First-principles data

With r2SCANh, we obtain for NdHI2 (P63/mmc) (+2.25% shear strain between [11-20] and [0001]) a maximum atom-resolved spin moment of 2.717 μB.